Calculated properties

C₁₃H₁₂AlCl₃N₂ [P1̄] by r²SCAN+rVV10 → conduction-band density-of-states effective mass 5.1 m_0, 300 K effective density of conduction-band states NC 2.9e+20 per cm³, energy separation between the two lowest conduction bands 0.04 eV, effective mass of a hole (m*h) 21 m_0, valence-band density-of-states effective mass 12 m_0, 300 K effective density of valence-band states NV 1e+21 per cm³
C₁₀H₁₀Br₂Cu₂N₂ [P1̄] by r²SCAN+rVV10 → conduction-band density-of-states effective mass 8.9 m_0, 300 K effective density of conduction-band states NC 6.7e+20 per cm³, energy separation between the two lowest conduction bands 0.00 eV, effective mass of a hole (m*h) 7.9 m_0, valence-band density-of-states effective mass 11 m_0, 300 K effective density of valence-band states NV 8.9e+20 per cm³
alpha-RuP₄ [P2₁/c] by r2SCAN → conduction-band density-of-states effective mass 3.1 m_0, 300 K effective density of conduction-band states NC 1.4e+20 per cm³, energy separation between the two lowest conduction bands 0.35 eV, effective mass of a hole (m*h) 0.59 m_0, valence-band density-of-states effective mass 1.7 m_0, 300 K effective density of valence-band states NV 5.4e+19 per cm³
Rb2NaSc3F12 [R-3m] by r2SCAN → conduction-band density-of-states effective mass 12 m_0, 300 K effective density of conduction-band states NC 1e+21 per cm³, energy separation between the two lowest conduction bands 0.00 eV, effective mass of a hole (m*h) 7.9 m_0, valence-band density-of-states effective mass 15 m_0, 300 K effective density of valence-band states NV 1.4e+21 per cm³
gamma-In₂Se₃ by r²SCAN+rVV10 → conduction-band density-of-states effective mass 0.15 m_0, 300 K effective density of conduction-band states NC 1.5e+18 per cm³, energy separation between the two lowest conduction bands 0.51 eV, effective mass of a hole (m*h) 2.1 m_0, valence-band density-of-states effective mass 2.1 m_0, 300 K effective density of valence-band states NV 7.7e+19 per cm³
Cs₂CuCl₃F [Immm] by r²SCAN+rVV10 → conduction-band density-of-states effective mass 4.6 m_0, 300 K effective density of conduction-band states NC 2.5e+20 per cm³, energy separation to the next conduction band of the same spin 4.13 eV, effective mass of a hole (m*h) 2.7 m_0, valence-band density-of-states effective mass 6.8 m_0, 300 K effective density of valence-band states NV 4.4e+20 per cm³
NiSnF₄ [P1̄] by r²SCAN+U → conduction-band density-of-states effective mass 4.3 m_0, 300 K effective density of conduction-band states NC 2.3e+20 per cm³, energy separation to the next conduction band of the same spin 0.07 eV, effective mass of a hole (m*h) 1.7 m_0, valence-band density-of-states effective mass 2.1 m_0, 300 K effective density of valence-band states NV 7.6e+19 per cm³
IrSi₃P₃ [P2₁] by r2SCAN → conduction-band density-of-states effective mass 1.8 m_0, 300 K effective density of conduction-band states NC 6.1e+19 per cm³, energy separation between the two lowest conduction bands 0.00 eV, effective mass of a hole (m*h) 0.85 m_0, valence-band density-of-states effective mass 2.4 m_0, 300 K effective density of valence-band states NV 9.5e+19 per cm³
Rb₂BaThO₄ [P2/m] by r2SCAN → conduction-band density-of-states effective mass 0.59 m_0, 300 K effective density of conduction-band states NC 1.1e+19 per cm³, energy separation between the two lowest conduction bands 0.34 eV, effective mass of a hole (m*h) 1.8 m_0, valence-band density-of-states effective mass 2.9 m_0, 300 K effective density of valence-band states NV 1.2e+20 per cm³
VS₂ [P6̄m2] by r²SCAN+rVV10 → conduction-band density-of-states effective mass 7.6 m_0, 300 K effective density of conduction-band states NC 5.2e+20 per cm³, energy separation to the next conduction band of the same spin 0.60 eV, effective mass of a hole (m*h) 1.5 m_0, valence-band density-of-states effective mass 1.8 m_0, 300 K effective density of valence-band states NV 6.1e+19 per cm³
Tl₃ErSc₂Te₆ [C2/m] by r²SCAN+rVV10 → conduction-band density-of-states effective mass 4.0 m_0, 300 K effective density of conduction-band states NC 2e+20 per cm³, energy separation between the two lowest conduction bands 0.04 eV, effective mass of a hole (m*h) 0.20 m_0, valence-band density-of-states effective mass 0.21 m_0, 300 K effective density of valence-band states NV 2.4e+18 per cm³
SrMo(BO3)2 [R-3] by r²SCAN+U → conduction-band density-of-states effective mass 1.8 m_0, 300 K effective density of conduction-band states NC 5.8e+19 per cm³, energy separation to the next conduction band of the same spin 3.34 eV, energy separation to the opposite-spin conduction band minimum 1.22 eV, effective mass of a hole (m*h) 5.9 m_0, valence-band density-of-states effective mass 11 m_0
MgAu₂F₁₂ [C2/c] by r2SCAN → conduction-band density-of-states effective mass 10 m_0, 300 K effective density of conduction-band states NC 8.5e+20 per cm³, energy separation between the two lowest conduction bands 0.00 eV, effective mass of a hole (m*h) 7.4 m_0, valence-band density-of-states effective mass 14 m_0, 300 K effective density of valence-band states NV 1.3e+21 per cm³
YBiO₂I₂ [P4mm] by r²SCAN+rVV10 → conduction-band density-of-states effective mass 0.29 m_0, 300 K effective density of conduction-band states NC 4e+18 per cm³, energy separation between the two lowest conduction bands 1.73 eV, effective mass of a hole (m*h) 0.72 m_0, valence-band density-of-states effective mass 3.4 m_0, 300 K effective density of valence-band states NV 1.5e+20 per cm³
NH₄Cl·NH₃ [Pca2₁] by r²SCAN+rVV10 → conduction-band density-of-states effective mass 0.54 m_0, 300 K effective density of conduction-band states NC 9.9e+18 per cm³, energy separation between the two lowest conduction bands 1.52 eV, effective mass of a hole (m*h) 20 m_0, valence-band density-of-states effective mass 24 m_0, 300 K effective density of valence-band states NV 2.9e+21 per cm³
Co₄B₆O₁₃ [I4̄3m] by r²SCAN+U → conduction-band density-of-states effective mass 3.9 m_0, 300 K effective density of conduction-band states NC 1.9e+20 per cm³, energy separation to the next conduction band of the same spin 0.08 eV, effective mass of a hole (m*h) 13 m_0, valence-band density-of-states effective mass 17 m_0, 300 K effective density of valence-band states NV 1.7e+21 per cm³